Calculated properties

Within r²SCAN, LaIr2B2C in I4/mmm, tetragonal is found to have a Drude plasma energy ħΩ_p of 4.78 eV, a root-mean-square Fermi velocity of 5.55 ×10⁵ m/s, a ρλ of 12.8 ×10⁻¹⁶ Ω m², a lowest plasma frequency ωp of 3.65 eV, a maximum plasma energy ħω_p of 5.26 eV and a ρ0λ along the best axis of 11.2 ×10⁻¹⁶ Ω m². ScIrGe in P4/nmm was studied in r²SCAN, where its ε″ (interband, 3 eV) equals 15 and its ε″ (interband, 5 eV) equals 9.9. Within r²SCAN, BaFeSi3 in I4mm, tetragonal is found to have a bare Drude plasma energy of 4.09 eV, a smallest eigenvalue of the unscreened plasma frequency tensor of 2.91 eV, an energy of the lowest plasmon mode of 14.13 eV, a solar absorptance of an opaque sample of 44 %, a VLT (10 nm film) of 29 % and a spectral width of the hyperbolic regime of 0.00 eV. NHS2O4F2 in P21, monoclinic was studied in r2SCAN+rVV10, where its B/G equals 1.89, its vl equals 3.27 km/s, its sound velocity vT (shear mode) equals 1.82 km/s, its Debye-averaged speed of sound equals 2.03 km/s, its Debye temperature θD equals 259 K and its minimum phonon thermal conductivity equals 0.71 W/m·K. (O2)SnF5 in C2, monoclinic was studied in r2SCAN+rVV10, where its mean atoms-in-molecules (AIM) charge on Sn equals 2.84 e, its mean atoms-in-molecules (AIM) charge on O equals 0.30 e and its mean atoms-in-molecules (AIM) charge on F equals -0.69 e. Within r²SCAN, Rb2KRuO4 in C2, monoclinic is found to have an O 2p orbital occupancy per atom of 5.0 and a DOS-weighted average of E − E_VBM over occupied O 2p states of -4.01 eV. Within r²SCAN, ZrRhPdPt in Pmmm, orthorhombic is found to have a bare Drude plasma energy of 4.40 eV, a smallest eigenvalue of the unscreened plasma frequency tensor of 4.24 eV, an energy of the lowest plasmon mode of 9.45 eV, a solar absorptance of an opaque sample of 44 %, a VLT (10 nm film) of 12 % and a spectral width of the hyperbolic regime of 0.00 eV. Na2Cd(PO4)F in Pnma was studied in HSE, where its theoretical E_gap equals 4.97 eV. Mg3Ni4Ga in I4/mmm, tetragonal was studied in r²SCAN, where its Ni local moment equals 0.34 μB. Mg4NiO4(OH)2 in P-3m1, trigonal was studied in HSE, where its largest unsigned sphere-projected magnetic moment among nickel sites equals 1.71 μB and its largest unsigned sphere-projected magnetic moment among oxygen sites equals 0.13 μB. Within r²SCAN, NbPt6In in P4/mmm is found to have a formation energy from the elements of -0.62 eV atom⁻¹. Gd3AlO6 in Cmc21, orthorhombic was studied in r2SCAN shifted to the HSE06 gap, where its refractive index extrapolated to infinite wavelength equals 1.92, its electronic contribution to the dielectric constant equals 3.67, its real part of the complex refractive index at 589 nm equals 1.94, its Δn(λ → ∞) equals 0.015, its double refraction for 589 nm light equals 0.016 and its constringence equals 49. C8H10O5 in P21, monoclinic was studied in r2SCAN with spin–orbit coupling, where its valence-band spin splitting equals 3 meV and its spin-orbit-induced spin splitting in the conduction band equals 0.00 meV. Within r²SCAN, V6Mo5Ru in Immm, orthorhombic is found to have a worst-axis resistivity scaling figure of merit ρ0 × λ of 8.90 ×10⁻¹⁶ Ω m². AcBeBrF4 in C2/m, monoclinic was studied in r2SCAN with spin–orbit coupling, where its valence-band spin splitting equals 0.00 meV, its k-linear spin-splitting coefficient of the valence band equals 0.00 eV Å, its spin-orbit-induced spin splitting in the conduction band equals 0.00 meV and its k-linear conduction-band spin-splitting coefficient equals 0.00 eV Å. CsNaZrSe3 in Cmcm, orthorhombic was studied in r2SCAN+rVV10, where its energy above the convex hull equals 40 meV per atom, its cohesion energy equals 4.22 eV atom⁻¹ and its crystal density equals 4.17 g/cm^3. Rh3Ge in I4/mcm was studied in r²SCAN, where its mean atoms-in-molecules (AIM) charge on Rh equals -0.19 e and its mean atoms-in-molecules (AIM) charge on Ge equals 0.57 e. Fe2Pd6Ag in C2/m was studied in r²SCAN, where its net magnetic moment μ equals 0.91 Bohr magnetons per atom. UNiC2 in P4/nmm, tetragonal was studied in r²SCAN, where its formation energy from the elements equals -0.20 eV atom⁻¹. Within r²SCAN, HfZr3C3N in R3m, rhombohedral is found to have a N quadrupolar coupling constant CQ (absolute value) of 0.420 MHz and a highest N NQR frequency of 0.315 MHz. CrTiTaO6 in P42nm, tetragonal was studied in r2SCAN+U, where its mean atoms-in-molecules (AIM) charge on Cr equals 1.93 e, its mean atoms-in-molecules (AIM) charge on Ti equals 2.43 e, its mean atoms-in-molecules (AIM) charge on Ta equals 3.05 e and its mean atoms-in-molecules (AIM) charge on O equals -1.24 e. Within r²SCAN, AgSO3 in P21/c is found to have an energy above the convex hull of 62 meV per atom, a cohesion energy of 3.83 eV atom⁻¹ and a crystal density of 4.10 g/cm^3. Within r²SCAN, Sn2OClF in Cmme, orthorhombic is found to have a theoretical E_gap of 2.22 eV. Within r2SCAN+rVV10, Sr2ScAlSe5 in Cmc21, orthorhombic is found to have an energy spacing of the two uppermost valence bands of 0.00 eV. Within r²SCAN, HfMnPt6 in P4/mmm, tetragonal is found to have a net magnetic moment μ of 0.62 Bohr magnetons per atom. Within r2SCAN with spin–orbit coupling, C13H13NO3 in P-1 is found to have a valence-band spin splitting of 0.00 meV, a k-linear spin-splitting coefficient of the valence band of 0.00 eV Å, a spin-orbit-induced spin splitting in the conduction band of 0.00 meV and a k-linear conduction-band spin-splitting coefficient of 0.00 eV Å. Within r2SCAN+rVV10, CsCuBrCl in Cmcm, orthorhombic is found to have an energy spacing of the two uppermost valence bands of 0.02 eV. W3MoTe2Se2S4 in P3m1 was studied in r2SCAN+rVV10, where its W-5d N(EF) per eV per W atom equals 0.024, its Mo-4d N(EF) per eV per Mo atom equals 0.20, its Te-5s N(EF) per eV per Te atom equals 0.00, its Te-5p N(EF) per eV per Te atom equals 0.20, its Se-4p N(EF) per eV per Se atom equals 0.00 and its S-3p N(EF) per eV per S atom equals 0.007. NiTa2O6 in P321, trigonal was studied in r2SCAN+U, where its formation energy from the elements equals -2.79 eV atom⁻¹. CaRh4As3 in P4/mmm, tetragonal was studied in r²SCAN, where its DOS(EF) equals 0.40 per eV per atom. Within r2SCAN+U, CuMgNiF6 in P42nm, tetragonal is found to have a theoretical E_gap of 0.96 eV. La2Zn6Ga3 in P-62m was studied in r²SCAN (remark: metallic, and in good metals electrons carry most of the heat), where its B/G equals 2.20, its vl equals 4.18 km/s, its sound velocity vT (shear mode) equals 2.23 km/s, its Debye-averaged speed of sound equals 2.49 km/s, its Debye temperature θD equals 275 K and its minimum phonon thermal conductivity equals 0.66 W/m·K.